Simulation summary

1. Sc3CoPt2 (P4/mmm), at 4 GPa: r2SCAN (remark: doubtful) net magnetization 0.1 μB/atom